DFT results

Au1 Co3 Ni4 (space group Cm) by optPBE-vdW (remark: doubtful: it includes the strain energy of another functional's geometry) → enthalpy of formation 0.14 eV atom⁻¹
Ge3 La2 Pd1 Rh2 (space group Amm2) by PBEsol → density of electronic states g(E) within roughly 0.2 eV on either side of the Fermi level 0.501 states/eV per atom
LaYH2I4 (space group C2/m), on the lattice of LaScH2I4 by HSE03 → calculated direct band gap 3.724 eV, hole effective mass m_h* harmonically averaged over directions 1.584 m_0
Hg2 Pb2 S3 Te1 (space group Pmmm), in the Cd2Hg2S3Te lattice by r²SCAN → mean nearest-neighbor separation 2.769 Å, average of the 6 shortest interatomic distances from the Pb site 2.833 Å